Simulation summary

Q: What does WC give for CoAgNi4Ga2 [I4/mmm]?
A: The net spin moment is 0.25 Bohr magnetons per atom.

Q: What does LDA give for C2INO [P-1] (on the lattice of C2BrNO) (remark: without LO-TO splitting)?
A: The highest Γ-point phonon frequency is 2240 cm⁻¹.

Q: What does HSE06 give for MnGa2SO3 [P1] (remark: not the ground state)?
A: The formation enthalpy is -1.65 eV atom⁻¹.

Task: estimate the BEEF-vdW result for Ta4Ni5Ir3 [C2/m].
Answer: volume per atom 14.3 Å³ per atom

Q: What does r2SCAN give for Zr2ZnN [P63/mmc]?
A: The theoretical density is 6.670 g/cc, the average nearest-neighbor distance ⟨dNN⟩ is 2.434 angstrom, the unit-cell parameter a is 3.280 angstrom, the c is 13.99 angstrom and the average of the 3 shortest interatomic distances from the Zr site is 2.262 angstrom.

Task: estimate the HSE06 result for La3Y2LuSb3Bi3 [Cm].
Answer: density of states within about 0.4 eV of the Fermi energy 0.105 states/eV per atom and mixing energy relative to LaYSbBi and LaLuSbBi in the R3m structure 0.732 meV atom⁻¹

Q: What does r2SCAN give for Tl2AsF5 [I4mm] (remark: without LO-TO splitting)?
A: The highest Γ-point phonon frequency is 606 cm⁻¹.

Task: estimate the r2SCAN+SOC result for W2NbCN2 [Imm2] (on the lattice of Ta2NbCN2).
Answer: density of states within about 0.4 eV of the Fermi energy 0.357 states/eV per atom

Task: estimate the PBEsol result for ordered In0.2Al0.8Sb [I-4m2] (-0.8% biaxial strain in the (001) plane) (remark: doubtful).
Answer: mean clamped-ion dielectric constant 12.71 and polarization-averaged long-wavelength refractive index 3.566

Task: estimate the HSE06 result for MgHgSeTe [P3m1].
Answer: calculated smallest direct gap 0.530 eV and reciprocal of the direction-averaged inverse hole effective mass 0.222 m₀

Q: What does LDA give for A15 V3Sb?
A: The density of states within about 0.2 eV of the Fermi energy is 0.661 states/eV per atom.

Q: What does r2SCAN give for Cd2Mg2SeTe3 [P3m1]?
A: The formation enthalpy is -0.88 eV atom⁻¹.